DFT results

Compound; Symmetry; Method; Result
monoclinic AsPO4; P21/m; r²SCAN+SOC; "valence-band spin splitting 0.00 meV; valence-band spin-splitting constant 0.00 eV Å; conduction-band spin splitting 0.00 meV; k-linear conduction-band spin-splitting coefficient 0.00 eV Å"
monoclinic CdHfP2O8; C2/m; r²SCAN+SOC; "valence-band spin splitting 0.00 meV; valence-band spin-splitting constant 0.00 eV Å; conduction-band spin splitting 0.00 meV; k-linear conduction-band spin-splitting coefficient 0.00 eV Å"
trigonal InScCu2O4; P-3m1; r²SCAN+SOC; "valence-band spin splitting 0.00 meV; valence-band spin-splitting constant 0.00 eV Å; conduction-band spin splitting 0.00 meV; k-linear conduction-band spin-splitting coefficient 0.00 eV Å"
monoclinic C8H12CaN2O8; P21/c; r²SCAN+SOC; "valence-band spin splitting 0.00 meV; valence-band spin-splitting constant 0.00 eV Å; conduction-band spin splitting 0.00 meV; k-linear conduction-band spin-splitting coefficient 0.00 eV Å"
triclinic LaNbO6Te; P-1; r²SCAN+SOC; "valence-band spin splitting 0.00 meV; valence-band spin-splitting constant 0.00 eV Å; conduction-band spin splitting 0.00 meV; k-linear conduction-band spin-splitting coefficient 0.00 eV Å"
monoclinic BiCsGeTe3; P21/m; r²SCAN+SOC; "valence-band spin splitting 0.00 meV; valence-band spin-splitting constant 0.00 eV Å; conduction-band spin splitting 0.00 meV; k-linear conduction-band spin-splitting coefficient 0.00 eV Å"
monoclinic ZrTl2Br4Cl2; C2/m; r²SCAN+SOC; "valence-band spin splitting 0.00 meV; valence-band spin-splitting constant 0.00 eV Å; conduction-band spin splitting 0.00 meV; k-linear conduction-band spin-splitting coefficient 0.00 eV Å"
triclinic CaHPO4 (calcium hydrogen phosphate); P1; r²SCAN+SOC; "valence-band spin splitting 0.00 meV; conduction-band spin splitting 0.00 meV"
NbHTeS; R3m; r²SCAN+SOC; "valence-band spin splitting 190 meV; conduction-band spin splitting 28 meV"
rhombohedral Y2(SeO4)3 (yttrium selenate); R-3c; r²SCAN+SOC; "valence-band spin splitting 0.00 meV; valence-band spin-splitting constant 0.00 eV Å; conduction-band spin splitting 0.00 meV; k-linear conduction-band spin-splitting coefficient 0.00 eV Å"
monoclinic GaSi3C3N; Pm; r²SCAN+SOC; "valence-band spin splitting 0.00 meV; conduction-band spin splitting 1 meV"
C26H32N2O13; C2; r²SCAN+SOC; "valence-band spin splitting 0.00 meV; conduction-band spin splitting 0.00 meV"